Simulation summary

At the rev-vdW-DF2 level, the reaction RuOF4* + AlH3* → AlH3F* + RuOF3* on Ru(0001) shows a Ru–F distance in the transition state, breaking bond of 2.11 Å, a F-Al separation at the saddle point for the nascent bond of 2.52 Å, a modulus of the imaginary harmonic frequency of the transition structure on a rigid slab of 89 1/cm, a q_Bader(ads) at the TS of -1.20 e and a change in forward activation energy on including zero-point energy of -0.01 eV.